DFT results

HSE06 gives a La atom occupying an Al lattice site (LaAl) in alpha-Al2O3 (lowest-energy configuration for each charge state) (remark: not checked against measurements) a relaxation volume (charge +2, Fermi level at the valence band top) of 20.1 Å³ and a relaxation volume (charge +2, Fermi level at the conduction band bottom) of 36.5 Å³.
PBEsol gives W diffusion along the coincidence interface of Ru(0001) with Si-terminated 3C-SiC(111) (matched at 4:3 surface cells, rotated by 30°, SiC strained by 1.4% and 1.4%) (remark: the same calculation in r2SCAN missed its lab check; an idealized interface) a segregation energy from its most stable site in bulk Ru (negative if bound) of -0.38 eV.
BEEF-vdW on rescaled rev-vdW-DF2 geometries gives S diffusion from a deeper to a shallower site at Al/Co-terminated CoAl(110) (1.5 S per nm², outward diffusion, most stable site at 2.15–4.3 Å depth to most stable site on the surface) (remark: not checked against measurements; magnetic, but relaxed without spin; metastable, as a structure with a displaced host atom lies lower; the saddle leads to a state with a displaced host atom; not the effective barrier, as the route passes a lower minimum that would trap the atom) an energy of the saddle point relative to the starting site (without zero-point energy) of 1.26 eV.
r²SCAN+rVV10 predicts that the etch step (*N)2(*NH)SiF + HF(g) + H2O(g) → (*N)2SiF2 + *NH2 + H2O(g) (HF breaking the Si-N back bond (to *NH), with H2O as the proton's relay) on amorphous Si3N4 with 4.3 NH2 and 4.3 NH per nm² (at the Si that starts bonded to F at 1.61, N at 1.70, N at 1.78 and N at 1.82 Å, whose 1.70 Å bond breaks, 1.16 nm² cell) (remark: not checked against measurements; its edge-sharing tetrahedra may be unusually reactive; one patch of a glass that a learned potential made; one site of one small amorphous model; the surface is metastable, as it has a lower form) has a reaction energy (from the separated reactants to the separated products) of 1.04 eV.
r²SCAN+rVV10 gives an As dangling bond (backed by two Ga) near the interface of Al2O3 on As-terminated GaAs(001) (0.7 Å into the GaAs from interface 1, the upper As-terminated (001) face of GaAs against Al2O3, total charge 0, reaction: among the atoms of As• + NH3, a step that breaks As-As, Al-N and N-H and forms As-N, As-H and Al-N) (remark: one path at one site in one model; not checked against measurements) a reaction energy (final less initial state) of 0.77 eV.
r²SCAN + one-dimensional multiphonon theory with HSE06 coupling gives a defect pair of a Mg atom occupying a Ga lattice site and a Be atom occupying a Ga lattice site (MgGa–BeGa) in wurtzite GaN (space group No. 186) (overall spin moment 1 μB when the defect charge is -1, 0 μB when it is -2) (remark: the pair isn't bound at some charges; from an extrapolated curve; near or past the s-wave limit, so it only shows fast capture; such values missed their lab check badly, and real capture can be far faster) a direct multiphonon capture cross-section at 300 K (hole capture at charge -2) of 1.1e-13 cm².
PBEsol gives a Mg adatom on Ir(111) (remark: the same calculation in r2SCAN+rVV10 missed its lab check on metal adatoms) an adsorption energy from the free atom (negative if bound) of -2.819 eV.
r2SCAN gives MoP (space group P-6m2) (WC-type structure, in shear on (0001) along [1-100], other stresses relaxed) a shortest Mo-P distance (among the unstrained crystal's neighbours, at the highest stress) of 2.31 Å and a longest Mo-P distance (among the unstrained crystal's neighbours, at the highest stress) of 2.80 Å.
RPBE ΔSCF on r²SCAN+rVV10 geometries predicts that a surface W atom (bonded to H and 10 W, and to C of the adsorbate; level with the adsorbate-free surface's top heavy atom; one of 2 alike) beside the adsorbed product of the step AlMe2(OiPr) → AlMe(OiPr)* + Me* on clean W(110) surface (at a coverage of 0.88/nm²) (remark: its lab check passed, but had no case like this; the product may have lower forms) has a core-level W 4f7/2 binding energy (from the Fermi level, calibrated to one measured line) of 31.24 eV and a core-level W 4f7/2 binding-energy shift (relative to the substrate's own line) of -0.15 eV.
r2SCAN predicts that a defect pair of an Y atom occupying a Zr lattice site and an Al atom occupying a Zr lattice site (YZr–AlZr) in ordered Hf0.5Zr0.5O2 (space group No. 7) (atomically ordered alloy, global-minimum geometry for each charge state q) (remark: the pair may not be bound; not checked against measurements) has a relaxation volume (charge -2, Fermi level at the valence band top) of 4.2 Å³, a relaxation volume (charge -2, Fermi level at the conduction band bottom) of 0.0 Å³, a slope of the formation energy with tensile biaxial strain in the (001) plane (charge -2, Fermi level at the valence band top) of -66 meV/% and a slope of the formation energy with tensile strain under uniaxial stress along [100] (charge -2, Fermi level at the valence band top) of -5 meV/%.
r²SCAN ΔSCF on r²SCAN+rVV10 geometries gives a surface Ta atom (bonded to 5 O, and to Cl of the adsorbate; 1.9 Å below the adsorbate-free surface's top heavy atom) beside reacted SiH2Cl2 (split into ClH2Si (on O) and Cl (on Ta)) on amorphous Ta2O5 with a surface OH density of 4.7 nm⁻² (at a coverage of 0.79/nm²) (remark: its lab check passed, but had no case like this; one small patch, and a learned potential made the glass; the surface is metastable, as it has a lower form; its calibration, in a metal, may not carry over; other products may be lower; less sure for a transition metal in a compound) a core-level Ta 4f7/2 binding energy (from the vacuum level of the adsorbate-free surface, calibrated to one measured line) of 30.94 eV.
ωB97X-D3(BJ) gives the gas-phase reaction between Hf(N(CH3)2)4 and Al(CH3)3 that forms Hf(N(CH3)2)3(CH3) and Al(N(CH3)2)(CH3)2 a Al-N distance (new bond in the second product) of 1.78 Å, a Al-N Mayer bond order (new bond in the second product) of 1.14 and a Hirshfeld charge on the Al in the second product of 0.57 e.